First-principles data

gas-phase dissociation Ir(C5Me5)(CO) → Ir(CO) + C5Me5; PBE0-D3(BJ)//ωB97X-D3(BJ) (remark: not checked against measurements; a ground state's spin is unsure); bond dissociation energy at 0 K: 3.30 eV
reaction GeFI3(g) → GeI3(g) + F(g); PBE0-D3(BJ)//ωB97X-D3(BJ) (remark: not checked against measurements); bond dissociation energy at 0 K: 4.59 eV
gas-phase dissociation TiEtCl3 → TiEtCl2 + Cl; PBE0-D3(BJ)//ωB97X-D3(BJ) (remark: not checked against measurements); bond dissociation energy at 0 K: 4.18 eV
reaction CFBrI2(g) → CFI2(g) + Br(g); CCSD(T)//ωB97X-D3(BJ) (remark: not checked against measurements); bond dissociation energy at 0 K: 2.43 eV
gas-phase dissociation AsH(OMe) → AsH + OCH3; r²SCAN-D4//ωB97X-D3(BJ) (remark: not checked against measurements); bond dissociation energy at 0 K: 2.65 eV
loss of CO from Ir(CO)3(NO) to give Ir(CO)2(NO) in the gas phase; PBE0-D3(BJ)//ωB97X-D3(BJ) (remark: not checked against measurements); bond dissociation energy at 0 K: 1.49 eV
loss of GeH3 from Si(GeH3)F3 to give SiF3 in the gas phase; CCSD(T)//ωB97X-D3(BJ) (remark: not checked against measurements); bond dissociation energy at 0 K: 3.42 eV
gas-phase dissociation ZnMe(SMe) → ZnMe + SMe; B2GP-PLYP-D3(BJ)//ωB97X-D3(BJ) (remark: not checked against measurements); bond dissociation energy at 0 K: 3.35 eV